| crystal | space group | system | functional | remark | vacuum work function [eV] |
|---|---|---|---|---|---|
| YbZnPb | P63mc, No. 186 | (10-10) face, 8.1 Å film | DFT-LDA | - | 4.32 |
| MnAg3Se4 | I-42m | (100) surface, 11.7 Å film | HSE06 hybrid DFT | doubtful: this k-mesh is coarse for a metal | 5.91 |
| Co2AlSi | - | (110) slab, about 8 Å thick (on the ordered crystal's own axes), with In for the outermost Al | HISS | doubtful | 4.26 |
| ZrCo2P2 | P-3m1, No. 164 | (11-20) face, 5.4 Å film | DFT (PBEsol) | - | 4.39 |
| PtZnIn | - | (110) slab, about 11 Å thick, with Sn for the outermost In | DFT-LDA | - | 4.47 |
| LaCuNiGe2 | I-4m2, No. 119 | (100) face, 8.3 Å film | SG4 | - | 3.75 |
| Ba3Pd2Ga2 | Immm, No. 71 | (100) face, 8.7 Å film | r²SCAN+SOC | - | 2.60 |
| Ba3Au | R-3m | (11-20) surface, 13.8 Å film | DFT-LDA | - | 1.54 |